Calculated properties

Compound; Space group; Case; Method; Calculated direct band gap [eV]
Li3SbS3; R-3; +2% biaxial strain in the (0001) plane, other dimensions held; HSE06; 3.032
monoclinic In₂B₃P₄Sb; Cm, No. 8; -; HSE06; 1.110